{"compound": "hexagonal WMoB₄", "space_group": "P6̄m2", "method": "SCAN", "remark": "doubtful: it includes the strain energy of another functional's geometry", "energy relative to the P-3m1 order with 14% unlike pairs [meV/atom]": 1.152}